| formula | space group | case | method | remark | result |
|---|---|---|---|---|---|
| L12 ScPt3 | Pm-3m | Li substituting for Pt, 16.7% Li | DFT (PBE) | - | mean dopant–neighbour distance over the 12 closest atoms 2.821 Å; volume change per atom -1.222 % |
| ordered Na0.5Li1.5S | No. 227 | Zn_Na, 1-in-4 replacement | r2SCAN meta-GGA | doubtful | mean dopant–neighbour distance over the 12 closest atoms 2.712 Å; volume change per atom 0.428 % |
| Ba2HfZrO6 | No. 123 | Ca_Ba, 1-in-6 replacement | r2SCAN meta-GGA | doubtful: the cells may differ in a second way, such as a distortion that only some of them made, so their differences needn't come from the stated change | mean dopant–neighbour distance over the 12 closest atoms 2.928 Å |
| Ni2Al5 | R-3m | Si substituting for Al (site 2 of 3), 1 in 20 | DFT (PBEsol) | doubtful: the cell, or its vacuum, may be too small for this result | mean dopant–neighbour distance over the 12 closest atoms 2.789 Å |
| Ba2ZrTiO6 | No. 99 | Y_Ba, 1-in-6 replacement | DFT-LDA | doubtful: the result may have an error that comes from the set-up or the analysis | mean dopant–neighbour distance over the 12 closest atoms 2.718 Å |
| Cs2SeBr6 | Fm-3m | Ca substituting for Cs, 1 in 8 | r2SCAN meta-GGA | - | mean dopant–neighbour distance over the 12 closest atoms 3.684 Å; volume change per atom -1.541 % |
| Pb4Sb | No. 2 | Sn_Pb (next to 10 Pb and 2 Sb), 1-in-28 replacement | DFT (PBE) | doubtful: the cells may differ in a second way, such as a distortion that only some of them made, so their differences needn't come from the stated change | mean dopant–neighbour distance over the 12 closest atoms 3.525 Å |
| perovskite barium tin oxide | - | Au_Ba, doped with 12.5% gold | r2SCAN meta-GGA | doubtful: the result may have an error that comes from the set-up or the analysis | mean dopant–neighbour distance over the 12 closest atoms 2.905 Å |
| LaIn3 | Pm-3m | Sb substituting for In, 16.7% Sb | DFT (PBE) | - | mean dopant–neighbour distance over the 12 closest atoms 3.399 Å; volume change per atom 0.609 % |
| CuAu-type LiBi | - | Ge_Bi, 1-in-16 replacement | r2SCAN meta-GGA | - | mean dopant–neighbour distance over the 12 closest atoms 3.104 Å; volume change per atom -1.673 % |